DFT results

r2SCAN+D4 predicts that In3Hg2Ag3Te2Se6 (space group P1, no. 1) has an enthalpy of mixing ΔH_mix from the P-4 end members Ag3Hg2In3Te8 and Ag3Hg2In3Se8 of 7.684 meV atom⁻¹.

GGA-PBEsol predicts that In3Hg2Ag3Te6Se2 (space group P1, no. 1) has an enthalpy of mixing ΔH_mix from the P-4 end members Ag3Hg2In3Te8 and Ag3Hg2In3Se8 of 8.200 meV atom⁻¹.